Relaxed structures from a DFT study of In in place of Zn at the 180° domain wall on (21-30) in wurtzite ZnO

They can include metastable forms and reference structures, such as a clean host or a free molecule. Learned potentials proposed many of the starting structures, and made any amorphous part.

The defect with the wall at one place (InO108Zn107, charge +1), relaxed in r2SCAN+rVV10:
216
Lattice="10.3901 0 0 0 8.5351 0 -0.0003 3.0373 28.6637" pbc="T T T"
O 2.866 0.245 0.387
O 8.062 0.245 0.389
Zn 4.893 0.251 0.395
Zn 10.089 0.252 0.394
O 0.271 2.06 0.747
O 5.464 2.061 0.75
Zn 2.298 2.052 0.753
Zn 7.491 2.051 0.754
O 2.869 5.738 1.462
Zn 4.894 5.737 1.471
O 8.064 5.738 1.463
Zn 10.089 5.738 1.468
O 0.295 7.561 1.787
Zn 2.267 7.559 1.777
O 5.488 7.561 1.791
Zn 7.461 7.558 1.777
O 2.892 2.686 2.499
Zn 4.862 2.684 2.489
O 8.086 2.686 2.5
Zn 10.056 2.684 2.485
O 0.297 4.506 2.85
Zn 2.268 4.512 2.842
Zn 7.461 4.512 2.841
O 5.49 4.507 2.857
O 2.891 8.174 3.548
Zn 4.86 8.175 3.546
O 8.086 8.174 3.548
Zn 10.055 8.173 3.542
O 0.295 1.462 3.897
Zn 2.265 1.462 3.897
O 5.489 1.465 3.906
Zn 7.459 1.462 3.896
O 2.894 5.121 4.612
Zn 4.862 5.121 4.609
O 8.087 5.121 4.611
Zn 10.056 5.121 4.597
O 0.296 6.948 4.949
Zn 2.268 6.951 4.941
Zn 7.462 6.951 4.94
O 5.49 6.95 4.955
Zn 10.059 2.071 5.643
O 2.894 2.074 5.663
Zn 4.865 2.073 5.655
O 8.088 2.074 5.663
O 0.299 3.896 6.003
Zn 2.27 3.9 6.003
O 5.489 3.901 6.024
Zn 7.459 3.9 6
O 2.893 7.56 6.714
Zn 4.864 7.56 6.703
O 8.089 7.561 6.713
Zn 10.059 7.557 6.695
O 0.296 0.848 7.058
Zn 2.267 0.851 7.053
O 5.491 0.852 7.073
Zn 7.461 0.851 7.052
Zn 10.057 4.511 7.738
O 2.894 4.512 7.777
Zn 4.865 4.513 7.77
O 8.086 4.511 7.774
O 0.294 6.334 8.114
Zn 2.264 6.339 8.1
O 5.488 6.344 8.127
Zn 7.456 6.339 8.097
O 2.89 1.461 8.829
Zn 4.859 1.465 8.813
O 8.086 1.463 8.828
Zn 10.055 1.463 8.793
Zn 7.447 3.286 9.15
O 0.3 3.288 9.157
Zn 2.271 3.287 9.158
O 5.481 3.29 9.196
O 2.887 6.947 9.879
Zn 10.057 6.942 9.854
Zn 4.858 6.954 9.872
O 8.088 6.953 9.872
O 0.304 8.767 10.206
Zn 2.276 8.773 10.222
O 5.479 8.783 10.245
Zn 7.445 8.771 10.209
O 2.897 3.9 10.944
Zn 4.875 3.907 10.949
O 8.081 3.914 10.927
Zn 10.042 3.949 10.857
Zn 7.472 5.736 11.242
O 0.269 5.739 11.29
Zn 2.302 5.725 11.255
O 5.452 5.733 11.282
Zn 10.065 9.37 11.911
O 2.873 9.39 11.989
Zn 4.909 9.418 11.983
O 8.056 9.391 11.972
O 0.266 2.672 12.25
Zn 2.333 2.662 12.304
Zn 7.504 2.672 12.293
O 5.494 2.696 12.376
O 2.335 6.326 13.14
Zn 0.317 6.433 13.111
Zn 5.483 6.359 13.128
O 7.517 6.358 13.115
Zn 2.909 8.141 13.501
O 4.929 8.166 13.503
Zn 8.082 8.165 13.496
O 10.123 8.223 13.508
In 0.131 3.297 14.197
O 2.271 3.289 14.199
Zn 5.598 3.302 14.224
O 7.738 3.283 14.182
Zn 2.969 5.115 14.529
O 4.943 5.104 14.539
Zn 8.053 5.196 14.549
O 10.067 5.258 14.565
O 2.323 8.787 15.247
Zn 0.361 8.725 15.282
Zn 5.519 8.771 15.253
O 7.494 8.752 15.254
Zn 2.971 2.072 15.603
O 4.945 2.093 15.592
Zn 8.055 2.023 15.672
O 10.064 2.003 15.709
O 2.326 5.722 16.285
Zn 5.519 5.74 16.332
O 7.492 5.727 16.325
Zn 0.367 5.768 16.376
Zn 2.939 7.558 16.674
O 4.905 7.567 16.664
Zn 8.122 7.552 16.692
O 10.094 7.566 16.693
O 2.323 2.673 17.349
Zn 5.517 2.687 17.402
O 7.489 2.681 17.395
Zn 0.364 2.672 17.465
Zn 2.934 4.51 17.726
O 4.901 4.515 17.718
Zn 8.129 4.508 17.738
O 10.105 4.502 17.705
O 2.303 8.163 18.415
Zn 5.527 8.166 18.443
O 7.498 8.169 18.43
Zn 0.335 8.17 18.469
Zn 2.932 9.988 18.792
O 4.899 9.993 18.778
Zn 8.118 9.991 18.815
O 10.09 9.989 18.811
Zn 0.327 5.117 19.5
O 2.296 5.116 19.465
Zn 5.529 5.121 19.495
O 7.5 5.118 19.478
Zn 2.927 6.942 19.843
O 4.897 6.946 19.829
O 10.089 6.939 19.838
Zn 8.118 6.946 19.853
O 2.3 10.603 20.531
Zn 0.331 10.603 20.584
Zn 5.519 10.604 20.557
O 7.489 10.605 20.551
Zn 2.925 3.899 20.892
O 4.895 3.899 20.88
Zn 8.117 3.898 20.903
O 10.089 3.897 20.884
Zn 0.326 7.552 21.611
O 2.296 7.555 21.584
Zn 5.519 7.556 21.605
O 7.49 7.556 21.594
O 4.892 9.382 21.945
Zn 2.922 9.382 21.955
Zn 8.115 9.381 21.967
O 10.087 9.376 21.957
O 2.296 4.507 22.637
O 7.489 4.509 22.646
Zn 0.326 4.507 22.658
Zn 5.519 4.507 22.654
Zn 2.922 6.335 23.004
O 4.892 6.333 22.995
Zn 8.116 6.335 23.011
O 10.087 6.331 23
Zn 0.325 9.99 23.726
O 2.296 9.992 23.703
Zn 5.518 9.992 23.717
O 7.489 9.993 23.712
O 4.893 3.287 24.046
O 10.089 3.285 24.047
Zn 2.924 3.287 24.05
Zn 8.119 3.286 24.056
Zn 0.327 6.944 24.764
O 2.297 6.943 24.753
Zn 5.521 6.945 24.761
O 7.491 6.943 24.758
Zn 2.927 8.767 25.112
O 4.895 8.768 25.11
Zn 8.121 8.767 25.118
O 10.09 8.766 25.115
Zn 0.325 3.895 25.817
O 2.296 3.9 25.801
Zn 5.519 3.895 25.816
O 7.49 3.9 25.806
Zn 2.925 5.723 26.169
O 4.895 5.721 26.159
Zn 8.12 5.723 26.172
O 10.09 5.719 26.16
Zn 0.326 9.384 26.884
O 2.298 9.381 26.868
Zn 5.519 9.384 26.881
O 7.491 9.381 26.872
Zn 2.893 11.205 27.187
O 4.918 11.204 27.196
Zn 8.087 11.204 27.189
O 10.112 11.204 27.196
O 2.323 6.346 27.909
O 7.516 6.346 27.911
Zn 0.295 6.355 27.904
Zn 5.489 6.354 27.905
Zn 2.894 8.155 28.263
O 4.921 8.162 28.272
Zn 8.087 8.154 28.265
O 10.114 8.161 28.27

The defect with the wall at one place (InO108Zn107, charge +1), relaxed in r2SCAN+rVV10:
216
Lattice="10.3901 0 0 0 8.5351 0 -0.0003 3.0373 28.6637" pbc="T T T"
O 2.868 0.245 0.389
O 8.063 0.245 0.39
Zn 4.895 0.251 0.395
Zn 10.091 0.251 0.394
O 0.273 2.06 0.748
Zn 2.3 2.053 0.754
O 5.466 2.06 0.75
Zn 7.493 2.052 0.755
O 2.871 5.739 1.461
Zn 4.896 5.738 1.469
O 8.066 5.739 1.461
Zn 10.091 5.738 1.466
O 0.297 7.561 1.789
Zn 2.269 7.559 1.779
O 5.491 7.562 1.792
Zn 7.463 7.559 1.779
O 2.894 2.687 2.501
Zn 4.864 2.685 2.49
O 8.088 2.687 2.5
Zn 10.059 2.684 2.486
O 0.299 4.506 2.848
Zn 2.27 4.513 2.84
Zn 7.463 4.513 2.839
O 5.492 4.508 2.856
Zn 4.863 8.175 3.547
O 8.089 8.174 3.55
Zn 10.058 8.174 3.543
O 2.894 8.174 3.551
O 0.298 1.463 3.899
Zn 2.268 1.463 3.898
O 5.492 1.465 3.907
Zn 7.461 1.463 3.897
O 2.896 5.124 4.61
Zn 4.865 5.124 4.606
O 8.09 5.124 4.609
Zn 10.059 5.124 4.594
Zn 2.272 6.952 4.946
Zn 7.465 6.953 4.943
O 0.299 6.949 4.952
O 5.493 6.952 4.958
Zn 10.062 2.07 5.645
O 2.897 2.074 5.666
Zn 4.867 2.074 5.656
O 8.091 2.075 5.664
O 0.302 3.897 5.999
Zn 2.272 3.902 5.999
O 5.492 3.902 6.019
Zn 7.462 3.902 5.996
O 2.896 7.561 6.72
Zn 4.867 7.563 6.706
O 8.092 7.563 6.716
Zn 10.063 7.559 6.698
O 0.299 0.85 7.063
Zn 2.27 0.853 7.057
O 5.493 0.855 7.076
Zn 7.464 0.853 7.054
Zn 10.058 4.514 7.732
O 2.897 4.515 7.771
Zn 4.867 4.516 7.763
O 8.089 4.515 7.768
O 0.298 6.334 8.117
Zn 2.27 6.34 8.109
O 5.49 6.345 8.131
Zn 7.46 6.342 8.103
O 2.892 1.463 8.835
Zn 4.863 1.465 8.819
O 8.088 1.466 8.832
Zn 10.059 1.463 8.801
Zn 7.449 3.292 9.143
O 0.303 3.293 9.15
Zn 2.274 3.294 9.153
O 5.483 3.295 9.189
O 2.883 6.942 9.891
Zn 10.057 6.947 9.851
Zn 4.853 6.958 9.87
O 8.089 6.952 9.878
O 0.299 8.77 10.216
Zn 2.27 8.77 10.216
O 5.479 8.784 10.249
Zn 7.445 8.771 10.205
Zn 10.04 3.947 10.847
O 2.894 3.91 10.937
Zn 4.87 3.909 10.938
O 8.082 3.921 10.918
O 0.285 5.741 11.311
Zn 2.264 5.735 11.298
O 5.476 5.737 11.296
Zn 7.44 5.74 11.266
Zn 10.042 9.351 11.945
O 2.892 9.38 12.003
Zn 4.869 9.403 12.003
O 8.08 9.383 11.987
O 0.265 2.669 12.235
Zn 2.332 2.665 12.284
Zn 7.498 2.675 12.273
O 5.491 2.692 12.355
Zn 4.895 6.37 13.032
O 8.034 6.373 13.025
Zn 10.044 6.45 13
O 2.866 6.335 13.061
O 0.275 8.227 13.414
Zn 2.313 8.154 13.4
O 5.437 8.184 13.416
Zn 7.457 8.188 13.385
In 0.131 3.305 14.179
O 2.272 3.283 14.185
Zn 5.588 3.301 14.202
O 7.727 3.287 14.164
O 4.974 5.097 14.548
Zn 2.944 5.089 14.569
Zn 8.002 5.188 14.56
O 10.085 5.248 14.585
Zn 0.328 8.727 15.31
O 2.343 8.784 15.263
Zn 5.477 8.775 15.286
O 7.509 8.754 15.263
Zn 2.965 2.063 15.595
O 4.939 2.097 15.583
Zn 8.05 2.024 15.653
O 10.062 2.008 15.692
O 2.32 5.718 16.297
Zn 5.512 5.735 16.33
O 7.486 5.729 16.326
Zn 0.359 5.764 16.376
Zn 2.931 7.556 16.674
O 4.897 7.56 16.671
Zn 8.114 7.557 16.685
O 10.087 7.562 16.701
O 2.319 2.673 17.344
Zn 5.517 2.689 17.395
O 7.489 2.683 17.382
Zn 0.36 2.674 17.456
Zn 2.933 4.503 17.738
O 4.898 4.513 17.722
Zn 8.128 4.506 17.738
O 10.103 4.5 17.711
O 2.3 8.159 18.42
Zn 5.526 8.165 18.449
O 7.495 8.166 18.43
Zn 0.333 8.17 18.476
Zn 2.928 9.987 18.786
O 4.897 9.994 18.77
Zn 8.114 9.992 18.805
O 10.087 9.99 18.803
Zn 0.324 5.115 19.504
O 2.293 5.114 19.472
Zn 5.527 5.119 19.498
O 7.498 5.116 19.477
Zn 2.925 6.941 19.846
O 4.895 6.944 19.832
O 10.087 6.937 19.841
Zn 8.116 6.945 19.852
O 2.298 10.601 20.527
O 7.487 10.603 20.544
Zn 0.328 10.602 20.578
Zn 5.516 10.603 20.552
Zn 2.923 3.895 20.895
O 4.893 3.896 20.881
Zn 8.115 3.896 20.902
O 10.086 3.894 20.887
Zn 0.324 7.551 21.614
O 2.294 7.554 21.588
Zn 5.517 7.555 21.607
O 7.488 7.555 21.594
O 4.891 9.382 21.942
Zn 2.92 9.382 21.953
Zn 8.113 9.381 21.961
O 10.085 9.376 21.953
O 2.294 4.506 22.639
O 7.488 4.507 22.645
Zn 0.324 4.505 22.659
Zn 5.518 4.505 22.654
Zn 2.921 6.333 23.006
O 4.891 6.332 22.996
Zn 8.115 6.333 23.01
O 10.086 6.329 23.001
Zn 0.323 9.99 23.723
O 2.295 9.991 23.701
Zn 5.517 9.991 23.714
O 7.488 9.992 23.708
O 4.892 3.285 24.047
O 10.087 3.284 24.049
Zn 2.923 3.285 24.052
Zn 8.118 3.285 24.055
Zn 0.327 6.943 24.765
O 2.296 6.942 24.755
Zn 5.521 6.944 24.762
O 7.49 6.942 24.758
Zn 2.926 8.767 25.111
O 4.894 8.768 25.108
Zn 8.12 8.767 25.115
O 10.089 8.766 25.113
Zn 0.325 3.894 25.817
O 2.296 3.899 25.803
Zn 5.519 3.894 25.816
O 7.49 3.9 25.806
Zn 2.925 5.722 26.17
O 4.895 5.72 26.16
Zn 8.12 5.722 26.172
O 10.09 5.718 26.161
Zn 0.326 9.383 26.881
O 2.299 9.381 26.867
Zn 5.519 9.383 26.879
O 7.492 9.381 26.87
Zn 2.894 11.204 27.189
O 4.918 11.204 27.197
Zn 8.088 11.204 27.19
O 10.113 11.203 27.197
O 2.324 6.346 27.91
O 7.517 6.346 27.912
Zn 0.296 6.354 27.905
Zn 5.49 6.354 27.905
Zn 2.895 8.156 28.262
O 4.922 8.162 28.27
Zn 8.088 8.155 28.263
O 10.115 8.16 28.269

The defect with the wall at one place (InO108Zn107, charge +1), relaxed in r2SCAN+rVV10:
216
Lattice="10.3901 0 0 0 8.5351 0 -0.0003 3.0373 28.6637" pbc="T T T"
O 2.872 0.245 0.392
O 8.066 0.245 0.393
Zn 4.9 0.252 0.398
Zn 10.093 0.252 0.398
O 0.276 2.06 0.75
Zn 2.303 2.052 0.755
O 5.47 2.061 0.751
Zn 7.497 2.053 0.756
O 2.875 5.74 1.463
Zn 4.9 5.739 1.472
O 8.068 5.739 1.466
Zn 10.093 5.739 1.47
O 0.299 7.561 1.793
Zn 2.272 7.559 1.781
O 5.494 7.562 1.794
Zn 7.467 7.559 1.783
O 2.897 2.688 2.5
Zn 4.867 2.686 2.49
O 8.091 2.688 2.503
Zn 10.061 2.686 2.487
Zn 2.272 4.514 2.841
Zn 7.466 4.514 2.846
O 0.301 4.507 2.852
O 5.496 4.508 2.858
Zn 4.866 8.176 3.549
Zn 10.06 8.175 3.547
O 2.897 8.175 3.552
O 8.091 8.175 3.555
O 0.3 1.464 3.9
Zn 2.27 1.464 3.896
O 5.495 1.466 3.906
Zn 7.464 1.464 3.9
O 2.899 5.125 4.61
Zn 4.868 5.125 4.607
O 8.092 5.124 4.617
Zn 10.061 5.125 4.599
Zn 2.273 6.953 4.945
Zn 7.467 6.953 4.949
O 0.301 6.95 4.955
O 5.496 6.953 4.96
Zn 10.063 2.073 5.645
O 2.899 2.077 5.662
Zn 4.87 2.076 5.653
O 8.092 2.077 5.668
O 0.302 3.899 6.006
Zn 2.273 3.904 5.998
O 5.496 3.903 6.021
Zn 7.465 3.904 6.008
O 2.898 7.563 6.718
Zn 4.869 7.563 6.707
O 8.092 7.561 6.724
Zn 10.063 7.56 6.702
Zn 2.272 0.855 7.05
O 0.301 0.851 7.061
O 5.494 0.856 7.072
Zn 7.464 0.854 7.057
Zn 10.058 4.516 7.738
O 2.898 4.517 7.769
Zn 4.869 4.518 7.763
O 8.088 4.515 7.785
O 0.298 6.337 8.123
Zn 2.271 6.342 8.106
O 5.491 6.345 8.133
Zn 7.461 6.344 8.115
O 2.891 1.47 8.827
Zn 4.862 1.468 8.812
O 8.089 1.466 8.834
Zn 10.059 1.464 8.796
O 0.296 3.294 9.159
Zn 2.268 3.298 9.151
O 5.489 3.295 9.187
Zn 7.456 3.29 9.167
O 2.885 6.947 9.886
Zn 10.057 6.944 9.861
Zn 4.857 6.957 9.874
O 8.088 6.952 9.896
O 0.293 8.773 10.214
Zn 2.265 8.775 10.203
O 5.484 8.787 10.237
Zn 7.451 8.779 10.213
O 2.895 3.922 10.924
Zn 4.868 3.923 10.921
Zn 10.027 3.939 10.858
O 8.067 3.895 10.96
O 0.275 5.736 11.316
Zn 2.251 5.738 11.28
O 5.483 5.743 11.301
Zn 7.448 5.733 11.279
Zn 10.028 9.36 11.937
O 2.897 9.381 11.981
Zn 4.872 9.386 11.988
O 8.065 9.401 12.001
O 0.321 2.665 12.242
Zn 2.331 2.671 12.282
O 5.443 2.701 12.38
Zn 7.413 2.682 12.351
O 2.89 6.356 13.047
Zn 10.033 6.423 13.039
O 8.068 6.328 13.066
Zn 4.868 6.361 13.053
O 0.26 8.227 13.396
Zn 2.296 8.182 13.375
O 5.456 8.178 13.4
Zn 7.474 8.161 13.377
O 2.665 3.291 14.13
Zn 4.799 3.318 14.104
O 8.107 3.296 14.113
In 10.246 3.318 14.122
Zn 7.437 5.112 14.45
O 5.407 5.113 14.469
Zn 2.388 5.196 14.495
O 0.304 5.265 14.496
O 7.522 8.763 15.246
Zn 0.312 8.717 15.293
O 2.327 8.751 15.255
Zn 5.486 8.793 15.261
O 4.894 2.075 15.603
Zn 2.882 2.021 15.658
Zn 8.052 2.022 15.654
O 10.122 2.01 15.697
O 7.514 5.714 16.305
O 2.362 5.734 16.354
Zn 5.49 5.738 16.352
Zn 0.356 5.771 16.427
Zn 8.106 7.536 16.659
Zn 2.953 7.568 16.686
O 4.918 7.57 16.658
O 10.084 7.562 16.698
O 2.308 2.675 17.386
Zn 5.518 2.68 17.372
O 7.494 2.677 17.37
Zn 0.35 2.675 17.467
O 4.912 4.505 17.726
Zn 8.117 4.51 17.723
O 10.096 4.499 17.721
Zn 2.948 4.496 17.755
O 2.304 8.168 18.428
Zn 5.537 8.169 18.445
O 7.504 8.159 18.415
Zn 0.336 8.174 18.472
Zn 2.942 9.985 18.814
O 4.908 9.996 18.772
Zn 8.112 9.985 18.8
O 10.084 9.988 18.813
Zn 0.329 5.113 19.515
O 2.298 5.113 19.486
Zn 5.536 5.118 19.504
O 7.505 5.112 19.475
Zn 2.929 6.941 19.848
O 4.9 6.944 19.825
Zn 8.122 6.943 19.843
O 10.094 6.938 19.839
O 2.3 10.602 20.546
O 7.493 10.6 20.541
Zn 0.33 10.599 20.585
Zn 5.523 10.603 20.554
Zn 2.928 3.896 20.908
O 4.897 3.896 20.885
Zn 8.119 3.893 20.901
O 10.091 3.892 20.894
Zn 0.328 7.55 21.614
O 2.299 7.553 21.591
Zn 5.522 7.553 21.602
O 7.493 7.552 21.587
O 4.896 9.38 21.943
Zn 2.926 9.378 21.965
Zn 8.117 9.378 21.961
O 10.088 9.373 21.96
O 7.493 4.505 22.645
Zn 0.327 4.504 22.666
O 2.298 4.506 22.65
Zn 5.523 4.505 22.658
Zn 2.926 6.333 23.01
O 4.896 6.332 22.995
Zn 8.118 6.333 23.007
O 10.089 6.329 23.003
Zn 0.327 9.988 23.728
O 2.299 9.991 23.71
Zn 5.521 9.99 23.716
O 7.493 9.99 23.709
O 4.897 3.284 24.05
Zn 2.928 3.284 24.059
Zn 8.121 3.284 24.056
O 10.091 3.282 24.054
Zn 0.33 6.942 24.766
O 2.3 6.942 24.758
Zn 5.526 6.943 24.762
O 7.495 6.941 24.757
Zn 2.93 8.766 25.118
O 4.899 8.767 25.111
Zn 8.124 8.766 25.117
O 10.093 8.765 25.118
Zn 0.328 3.893 25.822
O 2.299 3.899 25.809
Zn 5.524 3.894 25.819
O 7.495 3.899 25.808
Zn 2.929 5.722 26.173
O 4.899 5.72 26.161
Zn 8.123 5.722 26.172
O 10.093 5.718 26.164
Zn 0.329 9.383 26.886
O 2.302 9.381 26.872
Zn 5.524 9.383 26.882
O 7.496 9.38 26.872
Zn 2.898 11.204 27.193
O 4.923 11.204 27.2
Zn 8.091 11.204 27.193
O 10.116 11.203 27.201
O 2.326 6.346 27.912
O 7.521 6.346 27.912
Zn 0.299 6.355 27.907
Zn 5.494 6.354 27.906
Zn 2.899 8.155 28.266
O 4.926 8.162 28.273
Zn 8.091 8.155 28.267
O 10.118 8.161 28.273

The defect with the wall at one place (InO108Zn107, charge +1), relaxed in r2SCAN+rVV10:
216
Lattice="10.3901 0 0 0 8.5351 0 -0.0003 3.0373 28.6637" pbc="T T T"
O 2.871 0.246 0.391
O 8.065 0.245 0.39
Zn 4.898 0.254 0.398
Zn 10.092 0.253 0.396
O 0.273 2.062 0.75
Zn 2.301 2.052 0.756
O 5.468 2.063 0.753
Zn 7.495 2.052 0.756
O 2.872 5.739 1.465
Zn 4.896 5.739 1.475
O 8.065 5.738 1.465
Zn 10.09 5.739 1.471
O 0.296 7.562 1.792
Zn 2.268 7.559 1.779
O 5.491 7.563 1.795
Zn 7.463 7.559 1.78
O 2.892 2.687 2.502
Zn 4.862 2.686 2.491
O 8.086 2.687 2.504
Zn 10.056 2.685 2.487
Zn 2.267 4.513 2.843
Zn 7.461 4.513 2.845
O 0.296 4.507 2.854
O 5.49 4.508 2.86
Zn 4.859 8.176 3.549
Zn 10.053 8.175 3.545
O 2.89 8.174 3.552
O 8.084 8.174 3.553
O 0.292 1.464 3.902
Zn 2.263 1.463 3.898
O 5.487 1.466 3.908
Zn 7.457 1.463 3.901
O 2.89 5.123 4.613
Zn 4.859 5.123 4.609
O 8.084 5.122 4.617
Zn 10.053 5.122 4.601
Zn 2.264 6.952 4.944
Zn 7.458 6.952 4.947
O 0.292 6.949 4.954
O 5.487 6.952 4.959
Zn 10.053 2.071 5.647
O 2.889 2.075 5.665
Zn 4.859 2.074 5.656
O 8.083 2.075 5.67
O 0.292 3.897 6.009
Zn 2.263 3.901 6.001
O 5.485 3.901 6.023
Zn 7.455 3.902 6.008
O 2.887 7.562 6.717
Zn 4.858 7.562 6.706
O 8.082 7.561 6.721
Zn 10.053 7.559 6.699
O 0.289 0.85 7.064
Zn 2.261 0.853 7.054
O 5.483 0.854 7.076
Zn 7.453 0.853 7.059
Zn 10.047 4.512 7.743
O 2.886 4.513 7.773
Zn 4.856 4.513 7.765
O 8.078 4.512 7.785
O 0.286 6.335 8.119
Zn 2.259 6.34 8.103
O 5.479 6.342 8.129
Zn 7.449 6.342 8.109
O 2.88 1.465 8.83
Zn 4.851 1.466 8.817
O 8.074 1.464 8.837
Zn 10.044 1.461 8.799
O 0.283 3.289 9.165
Zn 2.255 3.292 9.156
O 5.475 3.294 9.193
Zn 7.443 3.29 9.166
O 2.874 6.947 9.881
Zn 10.043 6.946 9.854
Zn 4.845 6.954 9.868
O 8.074 6.95 9.888
O 0.281 8.773 10.219
Zn 2.255 8.774 10.212
O 5.471 8.782 10.243
Zn 7.439 8.774 10.219
O 2.867 3.914 10.934
Zn 4.84 3.918 10.927
Zn 10.025 3.931 10.868
O 8.062 3.896 10.959
O 0.264 5.737 11.303
Zn 2.239 5.739 11.274
O 5.469 5.739 11.296
Zn 7.435 5.734 11.271
Zn 10.022 9.364 11.94
O 2.869 9.378 11.992
Zn 4.841 9.382 11.987
O 8.06 9.394 12.003
O 0.293 2.675 12.285
Zn 2.303 2.672 12.309
Zn 7.374 2.665 12.306
O 5.42 2.692 12.371
O 2.869 6.359 13.039
Zn 4.843 6.358 13.04
Zn 10.032 6.41 13.026
O 8.067 6.334 13.051
O 0.273 8.219 13.408
Zn 2.251 8.182 13.412
O 5.477 8.177 13.41
Zn 7.444 8.168 13.41
O 2.79 3.29 14.127
Zn 4.8 3.299 14.135
O 8.003 3.285 14.119
In 10.077 3.313 14.145
Zn 7.396 5.147 14.425
O 5.388 5.127 14.463
O 0.292 5.232 14.473
Zn 2.374 5.171 14.469
Zn 10.088 8.749 15.184
O 2.858 8.764 15.167
Zn 4.891 8.788 15.159
O 8.062 8.782 15.157
Zn 7.413 2.019 15.539
O 5.402 2.086 15.536
O 0.297 2.025 15.603
Zn 2.378 2.038 15.58
O 2.362 5.724 16.328
Zn 5.491 5.741 16.344
O 7.521 5.712 16.289
Zn 0.359 5.774 16.398
Zn 2.929 7.541 16.714
Zn 8.083 7.519 16.688
O 4.948 7.561 16.678
O 10.116 7.554 16.705
O 2.363 2.678 17.407
Zn 5.499 2.689 17.427
O 7.525 2.673 17.368
Zn 0.36 2.686 17.493
Zn 2.959 4.505 17.746
O 4.922 4.515 17.729
Zn 8.128 4.497 17.702
O 10.11 4.502 17.705
O 2.315 8.167 18.435
Zn 5.548 8.168 18.444
O 7.516 8.165 18.421
Zn 0.345 8.174 18.46
Zn 2.955 9.982 18.821
O 4.92 9.989 18.794
Zn 8.13 9.995 18.784
O 10.102 9.989 18.811
Zn 0.34 5.121 19.502
O 2.309 5.119 19.48
Zn 5.556 5.126 19.506
O 7.524 5.115 19.459
O 4.914 6.947 19.833
Zn 8.138 6.943 19.845
O 10.108 6.943 19.839
Zn 2.944 6.94 19.857
O 7.513 10.601 20.536
Zn 0.344 10.602 20.587
O 2.313 10.604 20.552
Zn 5.545 10.606 20.57
Zn 2.941 3.9 20.9
O 4.912 3.9 20.882
Zn 8.133 3.897 20.89
O 10.105 3.897 20.884
Zn 0.341 7.552 21.613
O 2.312 7.557 21.595
Zn 5.536 7.557 21.608
O 7.506 7.554 21.587
Zn 2.939 9.382 21.969
O 4.909 9.383 21.951
Zn 8.13 9.381 21.958
O 10.101 9.375 21.96
O 2.31 4.509 22.645
O 7.505 4.507 22.636
Zn 0.339 4.507 22.658
Zn 5.534 4.508 22.657
Zn 2.937 6.335 23.012
O 4.907 6.334 22.998
Zn 8.13 6.334 23.007
O 10.101 6.331 23.001
Zn 0.337 9.991 23.729
O 2.308 9.994 23.714
Zn 5.533 9.993 23.723
O 7.504 9.992 23.707
O 4.907 3.288 24.049
O 10.101 3.286 24.049
Zn 2.937 3.288 24.056
Zn 8.131 3.287 24.051
Zn 0.338 6.944 24.766
O 2.308 6.944 24.759
Zn 5.534 6.946 24.764
O 7.503 6.943 24.755
Zn 2.938 8.768 25.12
O 4.907 8.769 25.115
Zn 8.132 8.768 25.116
O 10.1 8.767 25.118
Zn 0.334 3.896 25.819
O 2.305 3.901 25.807
Zn 5.53 3.897 25.819
O 7.501 3.9 25.803
Zn 2.934 5.723 26.174
O 4.905 5.722 26.162
Zn 8.129 5.723 26.172
O 10.099 5.721 26.162
Zn 0.333 9.385 26.887
O 2.305 9.382 26.874
Zn 5.528 9.386 26.886
O 7.5 9.381 26.871
Zn 2.901 11.206 27.191
O 4.926 11.207 27.2
Zn 8.095 11.205 27.189
O 10.12 11.206 27.199
O 2.328 6.347 27.913
O 7.523 6.345 27.912
Zn 0.301 6.357 27.907
Zn 5.496 6.357 27.908
Zn 2.9 8.155 28.267
O 4.927 8.164 28.275
Zn 8.093 8.155 28.266
O 10.12 8.163 28.274
